Relaxed structures from a DFT study of Pt on W's site at the ⟨100⟩ edge dislocation in W (Im-3m)

They can include metastable forms and reference structures, such as a clean host or a free molecule. Learned potentials proposed many of the starting structures, and made any amorphous part.

The defect in the dipole's cell (PtW587), relaxed in PBEsol with the first 376 atoms held:
588
Lattice="33.445 0 0 0.0809 31.2054 2.2307 0 0 8.9226" pbc="T T T"
W 2.45 0.112 2.232
W 5.795 0.27 2.232
W 12.425 0.322 2.232
W 9.115 0.389 2.233
W 0.664 2.185 2.232
W 3.999 2.333 2.232
W 14.274 2.309 2.232
W 7.396 2.539 2.232
W 10.779 2.627 2.232
W 19.402 4.161 2.232
W 29.096 4.163 2.231
W 16.137 4.323 2.232
W 32.348 4.284 2.231
W 2.171 4.414 2.232
W 12.809 4.541 2.233
W 5.481 4.56 2.232
W 8.957 4.834 2.232
W 21.084 6.326 2.231
W 24.266 6.288 2.231
W 27.449 6.329 2.231
W 17.896 6.437 2.232
W 30.641 6.422 2.231
W 0.392 6.541 2.232
W 14.69 6.59 2.232
W 3.595 6.667 2.232
W 11.393 6.681 2.233
W 6.807 6.814 2.232
W 22.718 8.534 2.231
W 25.854 8.534 2.232
W 19.59 8.608 2.232
W 28.993 8.598 2.231
W 16.487 8.743 2.232
W 32.126 8.707 2.232
W 1.792 8.837 2.232
W 13.454 8.913 2.232
W 4.85 8.987 2.232
W 7.802 9.185 2.233
W 10.563 9.183 2.232
W 21.205 10.814 2.231
W 24.3 10.77 2.231
W 27.401 10.803 2.231
W 18.135 10.932 2.232
W 30.495 10.9 2.231
W 0.12 11.032 2.232
W 15.109 11.109 2.232
W 3.159 11.185 2.232
W 12.132 11.34 2.232
W 6.156 11.366 2.233
W 9.147 11.52 2.232
W 22.769 13.034 2.231
W 25.846 13.027 2.231
W 19.71 13.134 2.232
W 28.918 13.105 2.231
W 31.969 13.237 2.232
W 16.683 13.304 2.232
W 1.557 13.392 2.232
W 13.679 13.516 2.232
W 4.576 13.559 2.232
W 7.603 13.698 2.233
W 10.657 13.694 2.232
W 30.408 15.446 2.232
W 18.22 15.505 2.232
W 33.437 15.603 2.232
W 15.21 15.702 2.232
W 3.022 15.76 2.233
W 6.063 15.893 2.233
W 9.124 15.944 2.233
W 12.184 15.875 2.233
W 1.46 17.969 2.232
W 4.512 18.101 2.233
W 13.72 18.072 2.232
W 7.584 18.179 2.233
W 10.661 18.172 2.233
W 2.935 20.306 2.233
W 6.028 20.403 2.233
W 9.13 20.437 2.233
W 12.224 20.392 2.233
W 4.436 22.608 2.233
W 7.576 22.673 2.232
W 10.712 22.672 2.233
W 2.789 24.784 2.233
W 5.981 24.877 2.233
W 9.164 24.918 2.233
W 12.345 24.88 2.233
W 4.334 27.044 2.233
W 7.571 27.131 2.233
W 10.794 27.138 2.233
W 2.628 29.161 2.232
W 5.926 29.295 2.233
W 12.462 29.318 2.232
W 9.198 29.371 2.233
W 0.782 0.036 4.463
W 4.119 0.189 4.463
W 14.101 0.205 4.463
W 7.46 0.346 4.463
W 10.766 0.388 4.463
W 32.454 2.115 4.462
W 15.971 2.182 4.463
W 2.324 2.257 4.463
W 5.684 2.424 4.463
W 12.457 2.529 4.462
W 9.075 2.605 4.463
W 21.022 4.102 4.462
W 27.475 4.113 4.462
W 17.77 4.238 4.462
W 30.719 4.221 4.462
W 0.532 4.348 4.462
W 14.488 4.428 4.463
W 3.808 4.481 4.462
W 7.179 4.674 4.463
W 10.594 4.912 4.462
W 22.674 6.297 4.462
W 25.855 6.3 4.462
W 19.489 6.374 4.462
W 29.042 6.37 4.462
W 16.29 6.512 4.463
W 32.237 6.48 4.462
W 1.988 6.603 4.462
W 5.187 6.731 4.463
W 13.061 6.655 4.463
W 8.479 6.904 4.462
W 24.284 8.525 4.462
W 21.151 8.563 4.462
W 27.423 8.559 4.462
W 30.56 8.65 4.462
W 18.032 8.67 4.462
W 0.24 8.77 4.463
W 14.951 8.826 4.463
W 3.329 8.908 4.463
W 11.968 9.009 4.462
W 6.335 9.067 4.464
W 9.197 9.36 4.463
W 22.75 10.782 4.462
W 25.85 10.777 4.462
W 28.95 10.845 4.462
W 19.666 10.865 4.462
W 16.614 11.014 4.463
W 32.033 10.962 4.462
W 1.644 11.107 4.463
W 13.614 11.212 4.463
W 4.661 11.273 4.463
W 7.637 11.475 4.463
W 10.658 11.481 4.463
W 24.307 13.019 4.462
W 21.236 13.073 4.462
W 27.384 13.057 4.462
W 18.192 13.211 4.462
W 30.446 13.166 4.462
W 0.043 13.313 4.463
W 15.179 13.408 4.463
W 3.068 13.475 4.463
W 6.085 13.639 4.463
W 12.176 13.619 4.463
W 9.13 13.722 4.463
W 31.923 15.524 4.463
W 16.715 15.603 4.463
W 1.507 15.683 4.463
W 4.54 15.831 4.463
W 13.7 15.797 4.463
W 7.59 15.933 4.464
W 10.656 15.926 4.463
W 33.387 17.894 4.463
W 2.984 18.04 4.463
W 15.238 17.995 4.463
W 12.194 18.133 4.463
W 6.046 18.15 4.464
W 9.123 18.187 4.464
W 1.396 20.244 4.463
W 13.764 20.341 4.463
W 4.48 20.361 4.463
W 7.579 20.429 4.463
W 10.68 20.424 4.464
W 2.869 22.557 4.463
W 6.007 22.647 4.463
W 12.279 22.643 4.463
W 9.146 22.681 4.463
W 4.387 24.836 4.464
W 7.574 24.906 4.463
W 10.756 24.91 4.463
W 2.711 26.986 4.463
W 5.955 27.093 4.463
W 9.185 27.148 4.463
W 12.408 27.104 4.463
W 0.975 29.091 4.463
W 4.28 29.231 4.463
W 14.113 29.237 4.463
W 7.566 29.345 4.463
W 10.829 29.363 4.463
W 2.45 0.112 6.693
W 5.795 0.27 6.694
W 12.425 0.322 6.694
W 9.115 0.389 6.694
W 0.664 2.185 6.693
W 3.999 2.333 6.693
W 14.274 2.309 6.694
W 7.396 2.539 6.694
W 10.779 2.627 6.694
W 19.402 4.161 6.693
W 29.096 4.163 6.693
W 16.137 4.323 6.693
W 32.348 4.284 6.693
W 2.171 4.414 6.693
W 12.809 4.541 6.694
W 5.481 4.56 6.694
W 8.957 4.834 6.694
W 21.084 6.326 6.693
W 24.266 6.288 6.693
W 27.449 6.329 6.693
W 17.896 6.437 6.693
W 30.641 6.422 6.693
W 0.392 6.541 6.693
W 14.69 6.59 6.693
W 3.595 6.667 6.693
W 11.393 6.681 6.694
W 6.807 6.814 6.693
W 22.718 8.534 6.693
W 25.854 8.534 6.693
W 19.59 8.608 6.693
W 28.993 8.598 6.693
W 16.487 8.743 6.693
W 32.126 8.707 6.693
W 1.792 8.837 6.693
W 13.454 8.913 6.693
W 4.85 8.987 6.694
W 7.802 9.185 6.694
W 10.563 9.183 6.694
W 21.205 10.814 6.693
W 24.3 10.77 6.692
W 27.401 10.803 6.693
W 18.135 10.932 6.693
W 30.495 10.9 6.693
W 0.12 11.032 6.693
W 15.109 11.109 6.693
W 3.159 11.185 6.693
W 12.132 11.34 6.693
W 6.156 11.366 6.694
W 9.147 11.52 6.694
W 22.769 13.034 6.693
W 25.846 13.027 6.693
W 19.71 13.134 6.693
W 28.918 13.105 6.693
W 31.969 13.237 6.693
W 16.683 13.304 6.693
W 1.557 13.392 6.693
W 13.679 13.516 6.694
W 4.576 13.559 6.694
W 7.603 13.698 6.694
W 10.657 13.694 6.694
W 30.408 15.446 6.693
W 18.22 15.505 6.693
W 33.437 15.603 6.694
W 15.21 15.702 6.693
W 3.022 15.76 6.694
W 6.063 15.893 6.694
W 9.124 15.944 6.694
W 12.184 15.875 6.694
W 1.46 17.969 6.694
W 4.512 18.101 6.694
W 13.72 18.072 6.694
W 7.584 18.179 6.694
W 10.661 18.172 6.694
W 2.935 20.306 6.694
W 6.028 20.403 6.694
W 9.13 20.437 6.694
W 12.224 20.392 6.694
W 4.436 22.608 6.694
W 7.576 22.673 6.694
W 10.712 22.672 6.694
W 2.789 24.784 6.694
W 5.981 24.877 6.694
W 9.164 24.918 6.694
W 12.345 24.88 6.694
W 4.334 27.044 6.694
W 7.571 27.131 6.694
W 10.794 27.138 6.694
W 2.628 29.161 6.694
W 5.926 29.295 6.694
W 12.462 29.318 6.694
W 9.198 29.371 6.694
W 0.782 0.036 8.924
W 4.119 0.189 8.924
W 14.101 0.205 8.925
W 7.46 0.346 8.925
W 10.766 0.388 8.925
W 32.454 2.115 8.924
W 15.971 2.182 8.924
W 2.324 2.257 8.924
W 5.684 2.424 8.925
W 12.457 2.529 8.924
W 9.075 2.605 8.925
W 21.022 4.102 8.924
W 27.475 4.113 8.924
W 17.77 4.238 8.924
W 30.719 4.221 8.924
W 0.532 4.348 8.924
W 14.488 4.428 8.925
W 3.808 4.481 8.924
W 7.179 4.674 8.924
W 10.594 4.912 8.924
W 22.674 6.297 8.924
W 25.855 6.3 8.924
W 19.489 6.374 8.924
W 29.042 6.37 8.923
W 16.29 6.512 8.924
W 32.237 6.48 8.924
W 1.988 6.603 8.924
W 5.187 6.731 8.925
W 13.061 6.655 8.925
W 8.479 6.904 8.924
W 24.284 8.525 8.924
W 21.151 8.563 8.924
W 27.423 8.559 8.924
W 30.56 8.65 8.924
W 18.032 8.67 8.924
W 0.24 8.77 8.924
W 14.951 8.826 8.924
W 3.329 8.908 8.924
W 11.968 9.009 8.924
W 6.335 9.067 8.925
W 9.196 9.36 8.925
W 22.75 10.782 8.924
W 25.85 10.777 8.924
W 28.95 10.845 8.924
W 19.666 10.865 8.924
W 16.614 11.014 8.925
W 32.033 10.962 8.924
W 1.644 11.107 8.925
W 13.614 11.212 8.924
W 4.661 11.273 8.925
W 7.637 11.475 8.925
W 10.658 11.481 8.925
W 24.307 13.019 8.924
W 21.236 13.073 8.924
W 27.384 13.057 8.924
W 18.192 13.211 8.924
W 30.446 13.166 8.924
W 0.043 13.313 8.925
W 15.179 13.408 8.924
W 3.068 13.475 8.924
W 6.085 13.639 8.925
W 12.176 13.619 8.925
W 9.13 13.722 8.925
W 31.923 15.524 8.924
W 16.715 15.603 8.924
W 1.507 15.683 8.924
W 4.54 15.831 8.924
W 13.7 15.797 8.924
W 7.59 15.933 8.924
W 10.656 15.926 8.924
W 33.387 17.894 8.923
W 2.984 18.04 8.924
W 15.238 17.995 8.924
W 12.194 18.133 8.924
W 6.046 18.15 8.924
W 9.123 18.187 8.924
W 1.396 20.244 8.924
W 13.764 20.341 8.924
W 4.48 20.361 8.924
W 7.579 20.429 8.924
W 10.68 20.424 8.924
W 2.869 22.557 8.924
W 6.007 22.647 8.924
W 12.279 22.643 8.924
W 9.146 22.681 8.924
W 4.387 24.836 8.924
W 7.574 24.906 8.924
W 10.756 24.91 8.924
W 2.711 26.986 8.924
W 5.955 27.093 8.924
W 9.185 27.148 8.924
W 12.408 27.104 8.924
W 0.975 29.091 8.924
W 4.28 29.231 8.924
W 14.113 29.237 8.924
W 7.566 29.345 8.924
W 10.829 29.363 8.924
W 15.819 0.063 2.232
W 24.236 1.836 2.231
W 20.968 1.902 2.231
W 27.503 1.903 2.231
W 30.797 2.041 2.232
W 17.653 2.073 2.232
W 22.639 4.07 2.232
W 25.861 4.073 2.231
W 21.248 15.334 2.23
W 24.307 15.264 2.231
W 27.367 15.314 2.229
W 22.779 17.521 2.228
W 25.827 17.512 2.229
W 28.854 17.645 2.229
W 19.755 17.69 2.229
W 31.873 17.813 2.232
W 16.748 17.901 2.232
W 24.294 19.704 2.218
W 27.283 19.83 2.234
W 21.305 19.853 2.228
W 30.275 20.017 2.231
W 18.324 20.092 2.231
W 33.311 20.174 2.232
W 15.295 20.274 2.232
W 22.886 21.987 2.226
W 28.589 22.216 2.233
W 19.987 22.278 2.234
W 31.64 22.368 2.233
W 1.304 22.5 2.233
W 16.945 22.459 2.233
W 13.84 22.598 2.232
W 22.026 24.439 2.212
W 26.582 24.394 2.191
W 29.835 24.535 2.236
W 18.743 24.609 2.235
W 33.036 24.666 2.234
W 15.538 24.769 2.232
W 24.305 26.354 2.203
W 20.652 26.644 2.242
W 27.945 26.621 2.23
W 31.256 26.789 2.234
W 1.081 26.923 2.232
W 17.307 26.88 2.233
W 14.031 27.045 2.232
W 22.616 28.624 2.238
W 25.992 28.626 2.221
W 19.17 28.901 2.234
W 29.418 28.86 2.232
W 32.759 29.02 2.231
W 15.778 29.136 2.232
W 24.309 30.813 2.232
W 20.992 30.918 2.236
W 27.62 30.916 2.232
W 17.605 31.145 2.233
W 30.971 31.09 2.232
W 25.664 21.991 2.251
W 22.605 1.851 4.463
W 25.865 1.852 4.463
W 19.314 1.978 4.461
W 29.145 1.968 4.462
W 24.249 4.06 4.462
W 22.775 15.282 4.462
W 25.839 15.273 4.462
W 19.731 15.409 4.462
W 28.89 15.373 4.462
W 24.303 17.49 4.462
W 21.257 17.583 4.462
W 27.347 17.561 4.462
W 30.363 17.729 4.462
W 18.253 17.797 4.462
W 22.784 19.716 4.462
W 25.797 19.721 4.462
W 28.773 19.929 4.462
W 19.823 19.986 4.462
W 31.787 20.1 4.462
W 16.817 20.19 4.462
W 24.239 21.857 4.462
W 27.095 22.13 4.462
W 21.473 22.168 4.463
W 30.097 22.297 4.462
W 18.481 22.371 4.462
W 33.189 22.437 4.463
W 15.398 22.536 4.463
W 24.908 24.333 4.463
W 20.37 24.514 4.462
W 28.201 24.469 4.462
W 31.432 24.603 4.463
W 1.19 24.728 4.463
W 17.145 24.693 4.463
W 13.941 24.834 4.463
W 22.642 26.386 4.463
W 26.211 26.526 4.462
W 29.604 26.715 4.462
W 18.975 26.773 4.462
W 32.894 26.858 4.463
W 15.667 26.967 4.463
W 24.315 28.582 4.462
W 20.934 28.726 4.462
W 27.727 28.762 4.462
W 31.096 28.944 4.462
W 17.467 29.023 4.462
W 22.657 30.841 4.462
W 25.96 30.842 4.462
W 19.316 31.019 4.462
W 29.299 31.006 4.462
W 32.642 31.168 4.462
W 15.82 0.062 6.694
W 24.237 1.835 6.693
W 20.968 1.903 6.693
W 27.502 1.903 6.693
W 30.796 2.04 6.693
W 17.651 2.074 6.693
W 22.639 4.071 6.693
W 25.861 4.073 6.693
W 21.249 15.334 6.695
W 24.307 15.264 6.694
W 27.367 15.314 6.695
W 22.779 17.521 6.696
W 25.827 17.512 6.695
W 28.854 17.645 6.696
W 19.755 17.69 6.695
W 31.873 17.813 6.693
W 16.748 17.901 6.693
W 24.294 19.704 6.707
W 27.283 19.83 6.69
W 21.304 19.853 6.696
W 30.275 20.017 6.694
W 18.324 20.092 6.693
W 33.311 20.175 6.692
W 15.295 20.274 6.693
W 22.885 21.984 6.7
W 25.664 21.993 6.672
W 28.589 22.216 6.692
W 19.987 22.278 6.691
W 31.64 22.368 6.692
W 1.304 22.5 6.693
W 16.945 22.46 6.693
W 13.84 22.599 6.694
W 22.028 24.439 6.713
W 26.582 24.395 6.734
W 29.835 24.535 6.689
W 18.744 24.609 6.69
W 33.036 24.666 6.692
W 15.538 24.769 6.693
W 24.304 26.355 6.721
W 20.652 26.644 6.683
W 27.946 26.621 6.695
W 31.256 26.789 6.692
W 1.081 26.923 6.693
W 17.307 26.88 6.692
W 14.031 27.045 6.694
W 22.616 28.623 6.687
W 25.992 28.626 6.702
W 19.17 28.901 6.691
W 29.418 28.86 6.693
W 32.759 29.02 6.694
W 15.777 29.136 6.693
W 24.31 30.812 6.692
W 20.992 30.918 6.688
W 27.621 30.916 6.693
W 17.605 31.145 6.692
W 30.971 31.089 6.693
W 22.605 1.851 8.923
W 25.865 1.853 8.923
W 19.314 1.979 8.925
W 29.144 1.968 8.924
W 24.249 4.06 8.923
W 22.775 15.287 8.924
W 25.839 15.278 8.923
W 19.733 15.412 8.924
W 28.89 15.374 8.923
W 24.303 17.498 8.923
W 21.265 17.602 8.923
W 27.341 17.576 8.923
W 30.363 17.729 8.924
W 18.253 17.796 8.924
W 22.813 19.787 8.924
W 25.776 19.774 8.923
W 28.771 19.93 8.923
W 19.822 19.983 8.924
W 31.788 20.099 8.924
W 16.817 20.191 8.924
W 27.109 22.115 8.923
W 21.479 22.151 8.924
W 24.297 22.207 8.923
W 30.11 22.291 8.924
W 18.481 22.371 8.924
W 33.192 22.436 8.924
W 15.398 22.536 8.924
W 28.273 24.449 8.924
W 20.338 24.497 8.924
W 31.443 24.599 8.924
W 1.193 24.727 8.924
W 17.142 24.692 8.924
Pt 24.304 24.746 8.922
W 13.941 24.834 8.924
W 22.319 26.492 8.924
W 26.306 26.468 8.924
W 29.622 26.716 8.924
W 18.972 26.774 8.924
W 32.895 26.857 8.924
W 15.667 26.968 8.924
W 24.299 28.57 8.924
W 20.874 28.776 8.923
W 27.731 28.759 8.923
W 31.097 28.947 8.924
W 17.467 29.025 8.924
W 22.657 30.839 8.923
W 25.959 30.838 8.923
W 19.305 31.031 8.924
W 29.296 31.006 8.924
W 32.641 31.168 8.924
